## clean a-HfO2 surface, reaction MoO2Cl2 → MoO2Cl* + Cl* at a full inhibitor layer of butanethiol (bound by BuSH → C4H9S* + H*; 0.8 per nm²), in-plane cell area 1.19 nm²
optB88-vdW//r2SCAN+rVV10 results
remark: not checked against measurements; one patch of a glass that a learned potential made
final-state energy with products adsorbed, relative to reactants at infinite separation: -2.29 eV

## Ca3Al2Si2 (Immm, no. 71), structure optimized with r2SCAN, axes chosen so that c > b > a
r2SCAN + Boltzmann transport with a constant mean free path results
remark: not checked against measurements
Δρ⊥/ρ0 (orbital, averaged over three axes, Bλ = 100 T·nm): 0.71 %
Δρ⊥/ρ0 (orbital, averaged over three axes, Bλ = 1000 T·nm): 29 %
orbital contribution to the longitudinal magnetoresistance at Bλ = 100 T nm, averaged over x, y and z: 0.45 %
orbital contribution to the longitudinal magnetoresistance at Bλ = 1000 T nm, averaged over x, y and z: 13 %

## gaseous ZrCl2(OiPr)⁻, singlet, anion of: dichloro(isopropoxo)zirconium
B2GP-PLYP-D3(BJ)//ωB97X-D3(BJ) results
electronic energy difference (triplet minus singlet): 0.32 eV

## Pca21-phase Hf0.5Zr0.5O2 doped with 3.12% Al and 3.12% Sc (cation-site basis) and containing 1.56% compensating O vacancies (O-site basis), unstressed, disorder represented by a single Hf15Zr15AlScO63 quasirandom cell
HSE results
remark: not checked against measurements
direction-averaged optical permittivity: 4.46

## gaseous WCl2(OH), name: dichloro(hydroxo)tungsten
ωB97M-V//ωB97X-D3(BJ) results
remark: the doublet is spin-contaminated, so the true gap may differ much
electronic energy difference E(doublet) − E(quartet): 0.34 eV

## dipolar dissociation (DD) channel e⁻ + CuCl(C2H4) → Cl⁻ + [Cu(C2H4)]⁺ + e⁻ (gas phase)
PBE0-D3(BJ)//ωB97X-D3(BJ) results
remark: not checked against measurements
0 K thermochemical limit for the reaction: 7.50 eV

## initially clean GaAs(110) after adsorption of 11.8 Cl atoms per nm², reaction 1/2 Cl2(g) → Cl(surface), 1.35 nm² slab cell
HSE06//r2SCAN+rVV10 results
remark: r2SCAN+rVV10 missed its lab check on metals; a rebuilt layer, which a real surface needn't reach
cumulative average reaction energy up to this coverage, starting from zero: -1.42 eV
mean reaction energy between 8.9 nm⁻² and this coverage: -0.92 eV

## CF3 adsorbed on Rh(111)
rev-vdW-DF2 results
remark: this method missed its lab check
formation energy referenced to gas-phase HF, CH4 and H2: 2.10 eV

## aqueous half-reaction [MoO(OH)(H2O)4]²⁺ + e⁻ ⇌ [Mo(OH)3(H2O)3]⁺
ωB97M-V/C-PCM//B3LYP-D4 with no outer waters and a literature proton hydration energy results
remark: the same calculation in ωB97M-V/SMD missed its lab check
standard redox potential (vs. SHE): 0.79 V

## free-standing h-BN monolayer with one B vacancy, the 3 atoms bordering it swapped for O, plus one Y adatom
HSE06+rVV10 on r2SCAN+rVV10 geometries results
remark: the same calculation in r2SCAN+rVV10 missed its lab check
depth of the deepest binding site below the free-atom energy (positive if bound): 1.20 eV
penetration transition-state energy vs. free atom: 1.31 eV
energy relative to an adatom on the pristine sheet at its deepest site: -0.67 eV
ETS for penetration vs. adatom on the pristine sheet: 1.83 eV

## gas-phase reaction HfCp2Cl2 + C6H5OH → Hf(OC6H5)CpCl2 + CpH, second reactant: a molecular model of a phenolic hydroxyl; surface modeled: an oxidised carbon mask, or a resist
ωB97X-D3(BJ) results
298 K reaction entropy at 1 bar: 14.6 J/(mol K)
ΣZPE(products) − ΣZPE(reactants): -7.4 kJ mol⁻¹

## Si (Fd-3m, no. 227), positive (interstitial-type) Frank partial with an Si interstitial, Burgers vector 1/3⟨111⟩, line along ⟨110⟩, fault plane (111), core structure: 5/7 ring, with every atom fourfold, one defect per 15.4 Å of line
r²SCAN results
remark: not checked against measurements
+2/+1 charge-state transition energy in the bulk crystal, away from the dislocation, referenced to the bulk valence band edge: 0.42 eV
+1/0 charge-state transition energy in the bulk crystal, away from the dislocation, referenced to the bulk valence band edge: 0.47 eV